Calculated properties

RPBE run on GaAlO3 (R3c), (11-20) surface, 9.8 Å film (remark: doubtful: it includes the strain energy of another functional's geometry) finished: surface energy σ = 1.5 J m⁻²
DFT (PBE) run on Ru₂PtNi (C2/m), (010) slab, 5.4 Å film finished: surface energy σ = 2.4 J m⁻²
DFT (PBEsol) run on γ-AlH₃, (100) slab, 8.1 Å film finished: surface energy σ = 0.7 J m⁻²
PET-MAD-S 1.6 (machine-learned potential) run on WMo3N2 (Imm2), (100) surface, 6.3 Å film finished: surface energy σ = 2.2 J m⁻²
r2SCAN meta-GGA run on Ta3WMo2 (Amm2), (010) surface, 4.8 Å film finished: surface energy σ = 3.3 J m⁻²
DFT-LDA run on Mn (Fm3̄m), (001) slab, 3.5 Å film (remark: doubtful: it includes the strain energy of another functional's geometry) finished: surface energy σ = 3.6 J m⁻²
AM05 run on ordered KCl₀.₆Br₀.₄ (R3̄m), (112̄0) slab, 6.8 Å film (remark: doubtful: it includes the strain energy of another functional's geometry) finished: surface energy σ = 0.2 J m⁻²
PET-OMAD-S (machine-learned potential) run on MgPb₂ (P6̄m2), (112̄0) slab, 3.5 Å film finished: surface energy σ = 0.5 J m⁻²
PET-MAD-S 1.6 (machine-learned potential) run on AgCuSnSe₃ (Cm), (010) slab, 6.2 Å film finished: surface energy σ = 0.4 J m⁻²
PET-OMat-S (machine-learned potential) run on CdSnP₂ (P3m1), (112̄0) slab, 8.3 Å film finished: surface energy σ = 0.4 J m⁻²
DFT (PBEsol) run on TaNb₂N₃ (P6̄m2), (112̄0) slab, 7.3 Å film finished: surface energy σ = 3.3 J m⁻²
PET-OMat-S (machine-learned potential) run on CoWP (Pnma), (001) surface, 13.4 Å film finished: surface energy σ = 2.3 J m⁻²
r2SCAN meta-GGA run on B2 RuAl (Pm-3m), (110) surface, 6.3 Å film (remark: doubtful: it includes the strain energy of another functional's geometry) finished: surface energy σ = 2.4 J m⁻²
rigid-ion Morse (force field) run on monoclinic ZrO₂ (P2₁/c), (010) slab, 5.2 Å film finished: surface energy σ = 3.8 J m⁻²; vs experiment: ZrO2 (monoclinic, P21/c): mean surface energy = 3.4 J/m² (surface enthalpy, anhydrous surface, averaged over facets, calorimetry on nanoparticles)
DFT-LDA run on ZrTiN2 (R-3m), (11-20) surface, 6.2 Å film finished: surface energy σ = 3.1 J m⁻²
PET-OMat-S (machine-learned potential) run on R-Nb2O5 (C2/m), (100) surface, 12.9 Å film finished: surface energy σ = 0.6 J m⁻²
SevenNet-0 (machine-learned potential) run on MgZn₂Te₃ (P3m1), (112̄0) slab, 8.9 Å film finished: surface energy σ = 0.2 J m⁻²
DFT (PBE) run on zinc-blende CdTe (F-43m), (110) surface, 14.0 Å film finished: surface energy σ = 0.2 J m⁻²
PET-MAD-S 1.6+D3(BJ) (machine-learned potential) run on GaAl₂PAs₂ (Imm2), (010) slab, 12.0 Å film finished: surface energy σ = 1.0 J m⁻²
DFT-LDA run on MoP4 (C2/c), (001) surface, 8.2 Å film (remark: doubtful: it includes the strain energy of another functional's geometry) finished: surface energy σ = 1.3 J m⁻²
MACE-MPA-0+D3(BJ) (machine-learned potential) run on InAl₂SbAs₂ (Imm2), (100) slab, 6.3 Å film finished: surface energy σ = 0.7 J m⁻²
r2SCAN meta-GGA run on FeNiB₂ (Pmn2₁), (100) slab, 7.7 Å film (remark: doubtful) finished: surface energy σ = 3.2 J m⁻²
DFT-LDA run on YCrO₃ (Pnma), (001) slab, 5.2 Å film (remark: not the ground state; doubtful: it includes the strain energy of another functional's geometry) finished: surface energy σ = 1.9 J m⁻²
DFT (PBE) run on VAg₃ (Pm3̄m), (111) slab, 4.8 Å film finished: surface energy σ = 0.9 J m⁻²
PET-OMat-S (machine-learned potential) run on MnCoF₄ (Cmmm), (100) slab, 10.1 Å film (remark: not the ground state) finished: surface energy σ = 0.6 J m⁻²
PET-OMAD-S (machine-learned potential) run on hexagonal WN (P6̄m2), (112̄0) slab, 4.3 Å film finished: surface energy σ = 2.2 J m⁻²
MACE-MPA-0 (machine-learned potential) run on NaAgO (F-43m), (110) surface, 9.9 Å film finished: surface energy σ = 0.2 J m⁻²
optB86b-vdW run on chalcopyrite ZnGeAs₂, (110) slab, 6.1 Å film (remark: doubtful: it includes the strain energy of another functional's geometry) finished: surface energy σ = 0.8 J m⁻²
MACE-MPA-0 (machine-learned potential) run on HfTiN (Cmmm), (100) slab, 7.0 Å film finished: surface energy σ = 1.9 J m⁻²
DFT-LDA run on ordered ZnSe₀.₅Te₀.₅ (P3m1), (112̄0) slab, 4.2 Å film (remark: doubtful: it includes the strain energy of another functional's geometry) finished: surface energy σ = 0.4 J m⁻²
EAM (force field) run on D03 Fe₃Co (Fm3̄m), (110) slab, 6.0 Å film finished: surface energy σ = 1.6 J m⁻²
r2SCAN meta-GGA run on CuTe (Fm3̄m), (110) slab, 9.5 Å film (remark: doubtful: it includes the strain energy of another functional's geometry) finished: surface energy σ = 0.5 J m⁻²